compound & case & method & remark & result \\
\hline
amorphous HfO2 with 6.7 F per nm² & reaction MoCl5 → MoCl4* + Cl*, 1.19 nm² cell & HSE06-D3(BJ)//r2SCAN+rVV10 & r2SCAN+rVV10 missed its lab check on barriers; a lower path may exist; one patch of a glass that a learned potential made; the slab has a lower form & energy barrier with respect to the adsorbed state -0.09 eV; ΔE$_{TS}$ (vs. separated reactants) -1.97 eV \\
Ru(0001)-(2×2)-O (0.25 ML, hcp sites) & reaction Hf(OtBu)4 → C16H35HfO4* + H* (by C-H scission, on the surface's metal atoms; Hf(OtBu)4 = tetrakis(tert-butoxo)hafnium), lateral cell area: 1.76 nm² & optB88-vdW//r2SCAN+rVV10 & r2SCAN+rVV10 missed its lab check on barriers; includes a rearrangement of the surface & energy barrier with respect to the adsorbed state 0.58 eV \\
bare TiN(100) surface & MoO2Cl2 adsorbed on a full inhibitor layer of CF3C2H4SH (bound by CF3C2H4SH → C3H4SF3* + ½ H2; 5.6 per nm²), at a gas pressure of 10 Pa, in a 1.78 nm² simulation cell & transition-state theory on optB88-vdW//r2SCAN+rVV10 & not checked against measurements; its electronic state is in doubt; with estimated vibrations & common logarithm of the fraction of sites occupied by the intact molecule at equilibrium at 400 °C, disregarding reactions -10.7 \\
W(110) surface covered by half a monolayer of oxygen on triply coordinated sites in a (2×1) pattern & tetrakis(dimethylamido)hafnium adsorbed on a full inhibitor layer of aniline (bound by aniline → C6H6N* + ½ H2; 3.5 per nm²), lateral cell area: 1.70 nm² & r2SCAN+rVV10 & - & closest approach of the molecule's Hf to any inhibitor H atom 3.12 Å; Δz of the precursor's Hf from the undisturbed layer's top heavy atom, positive above it 3.7 Å; Q$_{Bader}$(adsorbate) 0.01 e \\
a-SiO$_2$ (4.1 OH/nm²) & reaction O-H* + GaMe3 → O-GaMe2* + CH4 (GaMe3 = trimethylgallium) at a full inhibitor layer of (dimethylamino)trimethylsilane (bound by SiMe3(NMe2) + H* → SiC3H9* + C2H7N; 2.8 per nm²), less one molecule per cell,, at a gas pressure of 10 Pa, in a 1.45 nm² simulation cell & transition-state theory on r2SCAN+rVV10 & not checked against measurements; one patch of a glass that a learned potential made; the slab has a lower form; with estimated vibrations & Arrhenius activation energy for reaction from the adsorbed state (250 °C) 0.84 eV; base-10 logarithm of the Arrhenius A factor for reaction from the adsorbed precursor state in s⁻¹ at 250 °C 13.1; log k (base 10, k in s⁻¹) for the surface reaction from the adsorbed state at 250 °C 5.0; log k$_b$ (base 10, backward reaction, s⁻¹) at 250 °C -8.1; E$_a$ for desorption of the gaseous product (Arrhenius, 250 °C) 0.08 eV; log10(A$_{des}$ / s⁻¹) for the gaseous product at 250 °C 13.3 \\
Cu (100), bare & reaction HfCp(NMe2)3 → Hf(NMe2)3* + C5H5* (HfCp(NMe2)3 = (cyclopentadienyl)tris(dimethylamido)hafnium), at a gas pressure of 10 Pa, in a 1.01 nm² simulation cell & transition-state theory on r2SCAN+rVV10 & this method missed its lab check on sticking probabilities; a higher saddle may lie on the way; crowded by its periodic images; the adsorbed molecule has a nearly broken bond; the product can fall back, so it assumes a further step that takes 1 s; with estimated vibrations & log10 of the site-normalized net reaction rate in s⁻¹ at 150 °C, with competing channels neglected -0.4; log10 of the site-normalized net reaction rate in s⁻¹ at 250 °C, with competing channels neglected 1.7; log10 of the site-normalized net reaction rate in s⁻¹ at 350 °C, with competing channels neglected 1.6; log10 of the site-normalized net reaction rate in s⁻¹ at 450 °C, with competing channels neglected -0.7 \\